C2FeO6Zn (space group P-1, No. 2), at 600 K by r²SCAN+U → lattice thermal conductivity (a) 3.1 W/(m K), lattice thermal conductivity (b) 3.2 W/(m K), lattice thermal conductivity (c) 2.8 W/(m K)
GaLa2N3 (space group C2/c, No. 15), at 300 K by r²SCAN → lattice thermal conductivity 2.7 W/(m K), isotopically pure lattice thermal conductivity 2.7 W/(m K), lattice thermal conductivity in 100 nm grains 2.0 W/(m K), lattice thermal diffusivity 1.2 mm²/s, isochoric heat capacity 2.22 MJ/(m³ K), heat capacity weighted anharmonic linewidth percent of frequency 2.8